When tetragonal RbKNaAlH2F4 in P4_2/mmc is calculated with the Bethe-Salpeter equation (on r2SCAN's bands), the BSE binding energy of the lowest singlet exciton is 1.401 eV, the energy of the first non-dark singlet exciton relative to the lowest singlet is 0.000 meV and the exciton singlet–triplet splitting is 947.2 meV.